Computed values

compound, system, method, remark, result
non-crystalline In–Ga–Zn oxide with [In]:[Ga]:[Zn] = 1:4:1, "Zn atom (bonded to 4 O; 2.87 Å from the defect) at interstitial H (charge -1; as H on metal; nearest metals Zn at 1.8 Å, In at 1.9 Å, Ga at 2.9 Å, Zn at 2.9 Å and In at 3.1 Å)", LAK on r2SCAN geometries, such values missed their lab check; a learned potential made the glass; usually not the lowest form at this charge, ⁶⁷Zn quadrupolar coupling constant C_Q 15.8 MHz
amorphous Ga-Zn mixed oxide with a molar Ga-to-Zn ratio of 1:2, "Zn atom (bonded to 4 O; 3.55 Å from the defect) at an O vacancy (charge 0; the missing O was bonded to 1 Ga and 2 Zn; nearest metals Zn at 1.6 Å, Zn at 1.6 Å, Ga at 1.6 Å, Zn at 3.3 Å and Zn at 3.4 Å)", HSE06 on r2SCAN geometries, such values missed their lab check; a learned potential made the glass, ⁶⁷Zn quadrupolar coupling constant C_Q -24.6 MHz
amorphous In-Zn mixed oxide with a molar In-to-Zn ratio of 1:5, "Zn atom (bonded to 4 O; 3.75 Å from the defect) at interstitial H (charge -1; as a hydroxyl; nearest metals Zn at 2.4 Å, Zn at 2.6 Å, Zn at 2.7 Å, Zn at 2.9 Å and Zn at 3.0 Å)", LAK on r2SCAN geometries, "such values missed their lab check; a learned potential made the glass; it may ionize in a larger cell; metals trap two of the electrons, and in HSE06 such forms are almost never as stable as charge +1", ⁶⁷Zn quadrupolar coupling constant C_Q 23.3 MHz
amorphous Ga-Zn mixed oxide with a molar Ga-to-Zn ratio of 1:5, "Zn atom (bonded to 4 O; 2.97 Å from the defect) at interstitial H (charge -1; as a hydroxyl; nearest metals Zn at 2.3 Å, Zn at 2.3 Å, Ga at 2.4 Å, Zn at 2.4 Å and Zn at 2.6 Å)", HSE06 on r2SCAN geometries, "such values missed their lab check; a learned potential made the glass; it may ionize in a larger cell; metals trap two of the electrons, and in HSE06 such forms are almost never as stable as charge +1", ⁶⁷Zn quadrupolar coupling constant C_Q -18.7 MHz
amorphous In-Zn oxide (In:Zn = 1:2), "Zn atom (neighbours O at 1.87, 1.95 and 2.14 Å; H at 1.57 Å; nearest metal Zn at 2.82 Å; 1.57 Å from the defect) at interstitial H (charge -1; as H on metal; nearest metals Zn at 1.6 Å, In at 1.9 Å, Zn at 2.1 Å, Zn at 2.6 Å and Zn at 3.2 Å)", HSE06 on r2SCAN geometries, such values missed their lab check; a learned potential made the glass; usually not the lowest form at this charge, ⁶⁷Zn quadrupolar coupling constant C_Q 33.2 MHz; η (EFG) 0.82
amorphous In-Zn mixed oxide with a molar In-to-Zn ratio of 1:1, "Zn atom (bonded to 4 O; 3.51 Å from the defect) at an O vacancy with one H 2.2 Å away (charge -1; as H on metal; the missing O was bonded to 2 In and 1 Zn; the metals nearest to the vacant site are Zn at 1.7 Å, In at 1.7 Å, In at 1.9 Å, Zn at 3.1 Å and Zn at 3.5 Å)", r²SCAN, "such values missed their lab check; a learned potential made the glass; it may ionize in a larger cell; metals trap two of the electrons, and in HSE06 such forms are almost never as stable as charge +1", ⁶⁷Zn quadrupolar coupling constant C_Q 20.7 MHz; η (EFG) 0.59
amorphous Ga-Zn oxide (Ga:Zn = 1:1), "Zn atom (bonded to 4 O; 3.53 Å from the defect) at interstitial H (charge -1; as a hydroxyl; nearest metals Zn at 2.4 Å, Ga at 2.5 Å, Ga at 2.6 Å, Zn at 2.6 Å and Ga at 2.9 Å)", r²SCAN, such values missed their lab check; a learned potential made the glass; metals trap two of the electrons, ⁶⁷Zn quadrupolar coupling constant C_Q 24.4 MHz; η (EFG) 0.08
amorphous InGaZnO4 (a-InGaZnO4), "Zn atom (bonded to 3 O; to 4 O without the defect; 1.71 Å from the defect) at an O vacancy holding one H (charge -1; as H on metal; the missing O was bonded to 1 In, 2 Ga and 1 Zn; nearest metals Ga at 1.5 Å, Zn at 1.7 Å, In at 2.4 Å, Ga at 2.5 Å and Ga at 2.9 Å)", r²SCAN, "such values missed their lab check; a learned potential made the glass; it may ionize in a larger cell; metals trap two of the electrons, and in HSE06 such forms are almost never as stable as charge +1", ⁶⁷Zn quadrupolar coupling constant C_Q 20.3 MHz; η (EFG) 0.27
non-crystalline In–Ga–Zn oxide with [In]:[Ga]:[Zn] = 1:3:6, "Zn atom (bonded to 4 O at 1.93 to 1.98 Å), pristine structure from quench run 6", HSE06 on r2SCAN geometries, such values missed their lab check; a learned potential made the glass, ⁶⁷Zn quadrupolar coupling constant C_Q -16.5 MHz
amorphous Ga-Zn mixed oxide with a molar Ga-to-Zn ratio of 2:1, "Zn atom (bonded to 3 O; to 4 O without the defect; 2.14 Å from the defect) at an O vacancy with two H 3.4 and 5.8 Å away (charge +2; as one H on metal and a hydroxyl; the missing O was bonded to 2 Ga and 1 Zn; the metals nearest to the vacant site are Ga at 1.7 Å, Ga at 2.0 Å, Zn at 2.2 Å, Ga at 3.3 Å and Zn at 3.4 Å)", LAK on r2SCAN geometries, such values missed their lab check; a learned potential made the glass; includes a lasting rearrangement of the glass, ⁶⁷Zn quadrupolar coupling constant C_Q 52.3 MHz
amorphous In-Zn oxide (In:Zn = 1:3), "Zn atom (bonded to 4 O at 1.96 to 2.04 Å) (the higher in coupling of 2 such), defect-free, quenched sample 6", r²SCAN, such values missed their lab check; a learned potential made the glass, ⁶⁷Zn quadrupolar coupling constant C_Q 11.5 MHz; η (EFG) 0.70
non-crystalline In–Ga–Zn oxide with [In]:[Ga]:[Zn] = 1:1:2, "Zn atom (bonded to 4 O; to 5 O without the defect; 2.61 Å from the defect) at interstitial H (charge -1; as a hydroxyl; nearest metals Zn at 2.5 Å, Zn at 2.6 Å, Zn at 2.6 Å, Zn at 2.6 Å and In at 2.7 Å)", LAK on r2SCAN geometries, "such values missed their lab check; a learned potential made the glass; it may ionize in a larger cell; metals trap two of the electrons, and in HSE06 such forms are almost never as stable as charge +1; includes a lasting rearrangement of the glass; the sign means little, as η is near 1", ⁶⁷Zn quadrupolar coupling constant C_Q 22.9 MHz
non-crystalline In–Ga–Zn oxide with [In]:[Ga]:[Zn] = 2:1:3, "Zn atom (bonded to 4 O; 2.45 Å from the defect) at interstitial H (charge -1; as a hydroxyl; nearest metals Zn at 2.4 Å, Zn at 2.5 Å, Ga at 2.5 Å, In at 2.8 Å and Ga at 3.0 Å)", LAK on r2SCAN geometries, "such values missed their lab check; a learned potential made the glass; metals trap two of the electrons, and in HSE06 such forms are almost never as stable as charge +1; includes a lasting rearrangement of the glass", ⁶⁷Zn quadrupolar coupling constant C_Q 37.2 MHz